Calculated properties

Compound; Space group; Case; experiment; Functional; Remark; Result
Cu5 Ni1; C2/m; -2% isotropic strain within the (001) plane; -; GGA-PBEsol; doubtful; mean in-plane stress, positive in tension -8.107 GPa
C5 Mo1 Si4; P3m1; uniaxially strained by -1.5% along [0001]; -; GFN1-xTB (tight binding); -; "density of states within about 0.2 eV of the Fermi level 0.231 states/eV per atom; energy relative to the unstrained cell 2.352 meV/atom; uniaxial stress, positive in tension -4.911 GPa"
ordered MoSe1.5Te0.5; -; isolated sheet; -; PBE0@PBE; -; computed smallest direct gap 2.446 eV
ordered Sn0.25Si0.75; R3m; (0001) biaxial strain, ε∥ = +4.5%, ε⊥ = 0; -; GGA-PBEsol; -; "energy relative to the unstrained cell 48.64 meV/atom; mean in-plane stress, positive in tension 6.632 GPa"
Fe4 Hf1 Y1; F-43m; FM spin arrangement; -; r²SCAN; -; "density of states within about 0.2 eV of the Fermi level 0.343 states/eV per atom; spin polarisation near the Fermi level -26.46 %; largest spin moment on one atom 2.282 μB"
Cs2FI; R-3m; at 4.5 GPa; -; GGA-PBE; -; "lattice constant a 4.399 Å; lattice constant c 24.17 Å; density 5.064 g/cm³; mean distance to the nearest neighbour 3.109 Å; shortest distance from Cs to its first shell of neighbours 2.951 Å; longest distance from Cs to its first shell of neighbours 2.951 Å"
L11 PtAg; R-3m; -; -; GGA-PBEsol; -; volume 15.6 Å³ per atom
Br1 Ge1 I1; -; isolated sheet, strained +1% along both in-plane axes; -; r²SCAN; doubtful; ionization energy 6.74 eV
Hf1 O6 Pb2 Sn1; P4/mmm; -; -; GGA-PBE; -; formation energy -1.87 eV per atom
Cs2 Hg1 S1; Fm-3m; -; -; vdW-DF-C09; -; electron effective mass 0.29 electron masses
TiBiFe2O6; R3; at 12 GPa; -; HSE06; -; largest spin moment on one atom 4.100 μB
O6 Pb2 Ru1 Ta1; Fm-3m; -; -; r²SCAN; -; "density of states within about 0.2 eV of the Fermi level 0.309 states/eV per atom; spin polarisation near the Fermi level -99.78 %; largest spin moment on one atom 0.802 μB"
Eu1 Mg1; Pm-3m; uniaxially strained by -1% along [001]; -; GGA-PBE; -; volume 31.9 Å³ per atom
Al1 N3 Ti4; P63/mmc; (0001) biaxial strain, ε∥ = +3%, ε⊥ = 0; -; PET-OMAD-S+D3(BJ) (machine-learned potential); -; "energy relative to the unstrained cell 27.07 meV/atom; mean in-plane stress, positive in tension 12.68 GPa"
Hf1 Nb1 O8 Ti2; Cmm2; -; -; MACE-MPA-0 (machine-learned potential); -; lowest optical phonon at the zone centre (negative if imaginary) 70.75 cm⁻¹
InGa3N4; Pm-3m; -; -; PET-OMAD-S (machine-learned potential); -; formation energy 0.00 eV per atom
Cd1 S4 Sc2; I-4; -; -; PET-OMAD-S+D3(BJ) (machine-learned potential); -; lowest optical phonon at the zone centre (negative if imaginary) 68.06 cm⁻¹
Mo2 N3 Ti1; P-6m2; -; -; PET-OMat-S (machine-learned potential); -; volume 10.0 Å³ per atom
Al1 Mn6 Si1; Pm-3; lattice fixed to that of Mo6AlSi; -; r²SCAN; -; computed band gap 0.00 eV
α-CsCl; Pm-3m; -1.5% isotropic strain within the (111) plane; "unstrained CsCl (CsCl structure, Pm-3m): density = 3.988 g/cm³ (298 K, X-ray density, X-ray diffraction); unstrained CsCl (CsCl type, Pm-3m): a = 4.11 Å"; GGA-PBEsol; -; "lattice constant a 4.050 Å; density 4.211 g/cm³; mean distance to the nearest neighbour 3.484 Å; shortest distance from Cs to its first shell of neighbours 3.484 Å; longest distance from Cs to its first shell of neighbours 3.575 Å; strain normal to the (111) plane 1.406 %"
alpha-Ta5Si3; I4/mcm; -; -; optB88-vdW; -; density of states within about 0.4 eV of the Fermi level 0.373 states/eV per atom
ordered MoS0.5Se1.5; P3m1; -; -; PBE+D3(BJ); -; volume 19.0 Å³ per atom
C1 N1 Ru1 W1; Pmm2; -; -; GGA-PBEsol; -; "density of states within about 0.2 eV of the Fermi level 0.726 states/eV per atom; mean Fermi velocity 3.218 10⁵ m/s; spin polarisation near the Fermi level 1.97 %; largest spin moment on one atom 0.251 μB"
ordered Sn3P0.5As1.5; R-3m; -; -; GGA-PBEsol; doubtful; density of states within about 0.2 eV of the Fermi level 0.278 states/eV per atom